formula	case	theory	remark	k_B T² d ln k_des/dT for the gaseous product at 250 °C [eV]	log10(k_des/s⁻¹) of the gaseous product at 250 °C
β-Si3N4(0001) surface terminated with 6.0 OH nm⁻² and 6.0 NH nm⁻²	reaction O-H* + SiMe2(NMe2)2 → O-SiMe2(NMe2)* + HNMe2 (SiMe2(NMe2)2 = bis(dimethylamino)dimethylsilane), 10 Pa gas pressure, 1.50 nm² cell	transition-state theory on rev-vdW-DF2//r²SCAN+rVV10	not checked against measurements; the slab has a lower form	0.78	9.1
amorphous Al2O3 surface bearing 7.2 OH groups per nm²	reaction C8H17S* + H* → OctSH at a full inhibitor layer of 1-octanethiol (bound by OctSH + OH* → C8H17S* + H2O; 4.5 per nm²), in-plane cell area 1.11 nm²	transition-state theory on ωB97M-V//r²SCAN+rVV10	r2SCAN+rVV10 missed its lab check on layers' densities and losses; one patch of a glass that a learned potential made; the slab has a lower form	1.20	9.0
amorphous HfO2 surface bearing 6.7 OH groups per nm²	reaction [C4H4N]* + HfCl4 → Cl* + [C4H4N]HfCl3 at a full inhibitor layer of pyrrole (bound by pyrrole + OH* → C4H4N* + H2O; 3.3 per nm²), less one molecule per cell,, 10 Pa gas pressure, 1.19 nm² cell	transition-state theory on ωB97M-V//r²SCAN+rVV10	not checked against measurements; in the adsorbed product the ligand only bridges to the surface; one patch of a glass that a learned potential made; the separated products may be too high; with estimated vibrations	1.04	8.5
amorphous SiO2 with 4.1 OH per nm²	reaction O-H* + SiMe3(OMe) → O-SiMe3* + MeOH (SiMe3(OMe) = methoxytrimethylsilane), 1.45 nm² cell, gas at 10 Pa	transition-state theory on ωB97M-V//r²SCAN+rVV10	not checked against measurements; one patch of a glass that a learned potential made; the slab has a lower form	0.35	12.4